Computed values

Formula; Symmetry; System; Method; Remark; Result
monoclinic NiTaNb2W4; C2/m; (001) plane strained biaxially by -2%; vdW-DF3-opt2; -; electronic density of states near the Fermi level (within about 0.2 eV) 0.785 states/eV per atom
rhombohedral NiCu4Al2; R-3m; -; SevenNet-0 (machine-learned potential); -; K0 114 GPa
tetragonal Ba2Cu2STeF2; P4mm; -; MN15; -; calculated band gap Eg 3.96 eV
tetragonal W2Ir3Zn; P4/mmm; -; MACE-MPA-0 (machine-learned potential); -; "Voigt–Reuss–Hill shear modulus 156.1 GPa; E_VRH 396.5 GPa; elastic stiffness constant C11 593.1 GPa; elastic stiffness constant C12 142.5 GPa; elastic stiffness constant C13 198.3 GPa; elastic stiffness constant C33 365.9 GPa"
YbSbO4; I41/amd; -; DD-r²SCANH; 4f levels left out; calculated minimum vertical band gap 5.314 eV
monoclinic C4MnNS5; C2/c; -; rVV10; -; "density 1.898 g cm⁻³; mean nearest-neighbor separation 1.566 Å; cell length a 12.61 Å; cell parameter along the b axis 6.920 Å; lattice parameter c 11.32 Å; lattice parameter β (conventional cell) 100.8 °"
monoclinic ZrTaSn2S8; P2/m; (100) plane strained biaxially by -1.2%; rev-vdW-DF2; -; volume per atom 22.1 A^3/atom
monoclinic C6F4I2; P2_1/c; ε_biax = +2% in the (001) plane, all other strains zero; rVV10; -; average electron effective mass 0.64 m_0
rhombohedral Rb2InBiI6; R3; -; DFT (PBEsol); -; formation energy -1.06 eV/atom
Hf2TaS5Te; P3m1; -; PBEsol+SOC; -; electronic density of states near the Fermi level (within about 0.2 eV) 0.376 states/eV per atom
orthorhombic In2Al2PAs3; Cmm2; ε_biax = +3% in the (001) plane, all other strains zero; mBEEF; -; "energy relative to the unstrained structure 21.58 meV atom⁻¹; ⟨σ∥⟩ (tension positive) 4.229 GPa"
Ti2VAu; P42/mmc; -; PET-OMat-S (machine-learned potential); -; "elastic stiffness constant C44 65.57 GPa; Hill-averaged Poisson ratio 0.284; longitudinal wave velocity of the polycrystalline aggregate 5.231 km/s; shear sound speed (polycrystalline) 2.872 km/s; elastic Debye temperature θD 378.9 K"
tetragonal LiGaGeO4; I-4; -; MACE-MPA-0 (machine-learned potential); -; K0 55 GPa
tetragonal ZrFeNi6; P4/mmm; -; r²SCAN+rVV10; -; net spin moment 0.64 μ_B/atom
ZrNbGaC; P3m1; -; r²SCAN+rVV10; -; volume per atom 15.5 A^3/atom
AgInGa5; P4/mmm; +1.2% biaxial strain in the (110) plane; HSEsol+SOC; -; calculated band gap Eg 0.00 eV
cubic Ca6TaSO7; F-43m; -; DFT (r2SCAN); -; volume per atom 15.6 A^3/atom
hexagonal MnAl5; P-62m; -; DFT (PBEsol); -; volume per atom 14.1 A^3/atom
Pd3Ni4; Imm2; no spin; HISS; -; calculated band gap Eg 0.00 eV
orthorhombic LaYAl2O6; Imm2; ε_[100] = +0.8%, uniaxial; PET-OMat-S (machine-learned potential); -; "energy relative to the unstrained structure 0.629 meV atom⁻¹; tension-positive uniaxial stress 2.349 GPa"
tetragonal MgSc3Ni2; P4/mmm; -; PET-OMat-S (machine-learned potential); -; volume per atom 18.5 A^3/atom
monoclinic C2H4N2S2; P2_1/c; -; HSE06+D3; -; average distance from the S site to the atoms in its nearest-neighbour shell 1.644 Å
cubic MnCo2; Fd-3m; using the TiCo2 cell parameters; PET-OMat-S (machine-learned potential); -; "longitudinal wave velocity of the polycrystalline aggregate 5.419 km/s; shear sound speed (polycrystalline) 2.569 km/s; elastic Debye temperature θD 373.5 K"
rhombohedral HfZr2S3Se3; R3; -; r²SCAN+D3(BJ); -; "cell length a 6.429 Å; lattice parameter c 18.07 Å; density 5.347 g cm⁻³; mean nearest-neighbor separation 2.583 Å"
monoclinic Cu2CdSnS3Se; Cm; Cm configuration, 50% heteroatomic pairs; PET-OMAD-S (machine-learned potential); -; "Voigt–Reuss–Hill shear modulus 17.94 GPa; E_VRH 49.17 GPa; highest Γ-point phonon frequency of the simulation cell 327.4 cm⁻¹; E_rel (reference: Cm ordering, 67% unlike pairs) 68.93 meV atom⁻¹; Hill-averaged Poisson ratio 0.370; longitudinal wave velocity of the polycrystalline aggregate 4.128 km/s"
orthorhombic Hf3GeN; Cmcm; (100) plane strained biaxially by -1.6%; DFT (r2SCAN); -; "maximum first-shell bond length around nitrogen 2.287 Å; εzz (z normal to the (100) plane) 1.543 %"
monoclinic Cu2Li2MoO4; C2/m; -; DFT (PBEsol); -; wavenumber of the lowest-lying optical phonon at the Brillouin zone centre (negative if imaginary) 91.24 cm⁻¹
Sc6AsP2Sb3; C2/m; -; OFR2; -; electronic density of states near the Fermi level (within about 0.4 eV) 0.217 states/eV per atom
trigonal Pb2VMo2Se10; P-3m1; using the Sn2VMo2Se10 cell parameters; hybrid DFT (HSE06); doubtful: the cells may be in different spin or electronic states, so their differences needn't come from the stated change; net spin moment 0.07 μ_B/atom
trigonal Li2WF6; P312; -; DFT (r2SCAN); -; volume per atom 10.8 A^3/atom
hexagonal Mg4AlGaO7; P6_3/mmc; -; MGGAC; -; average electron effective mass 0.43 m_0
orthorhombic WRu6Si5; Cmmm; -; HSEsol; -; calculated band gap Eg 0.00 eV